A surface As atom (bonded to 3 Ga, and to C of the adsorbate; 0.4 Å below the adsorbate-free surface's top heavy atom) beside intact adsorbed hexafluoroacetylacetone (enol) on pristine GaAs (110) facet (0.74 nm⁻² coverage) was studied in PBEsol ΔSCF on r2SCAN+rVV10 geometries (remark: its lab check passed, but had no case like this), where its XPS chemical shift of As 3d5/2 from the substrate component equals 0.49 eV.
Within HSE06 ΔSCF on r2SCAN+rVV10 geometries, a surface As atom (bonded to H, 2 Ga and In; 0.6 Å below the adsorbate-free surface's top heavy atom) beside reacted HCl (split into Cl (on In) and H (on As)) on pristine In<sub>0.5</sub>Ga<sub>0.5</sub>As (110) facet (0.69 nm⁻² coverage) (remark: its lab check passed, but had no case like this; the alloy is an ordered stand-in; other products may be lower) is found to have a XPS chemical shift of As 3d5/2 from the substrate component of 0.75 eV.
Within r2SCAN ΔSCF on r2SCAN+rVV10 geometries, an As atom (bonded to 3 Pt of the surface) of reacted AsH3 (split into As (on Pt) and 3 × H (on Pt)) on bare (111)-oriented platinum surface (0.94 nm⁻² coverage) (remark: not checked against measurements; other products may be lower) is found to have a XPS chemical shift of As 3d5/2 vs. As bonded to 3 H in AsH<sub>3</sub>(g) (adsorbate-free surface work function added) of -2.16 eV, an As 3d5/2 binding-energy shift excluding final-state relaxation, with the pre-adsorption surface work function added (reference: As bonded to 3 H in gas-phase AsH<sub>3</sub>) of 2.13 eV and a final-state (FS) term of the As 3d5/2 CLS (ref. As bound to 3 H in AsH<sub>3</sub> gas, adsorbate-free surface WF added) of -4.29 eV.
A surface As atom (bonded to 3 In, and to Zn of the adsorbate; 0.3 Å below the adsorbate-free surface's top heavy atom) beside the adsorbed product of the step ZnEt2 → ZnEt* + Et* on pristine InAs (110) facet (0.64 nm⁻² coverage) was studied in r2SCAN ΔSCF on r2SCAN+rVV10 geometries (remark: its lab check passed, but had no case like this; the product may have lower forms), where its XPS chemical shift of As 3d5/2 from the substrate component equals 0.13 eV, its initial-state component of the As 3d5/2 binding energy shift with respect to the substrate line equals -0.07 eV and its final-state component of the As 3d5/2 CLS (referenced to the substrate line) equals 0.20 eV.